Computed values

TaIr17Al54 (R3m) | r²SCAN+SOC | density of states within about 0.4 eV of the Fermi level 0.176 states/eV per atom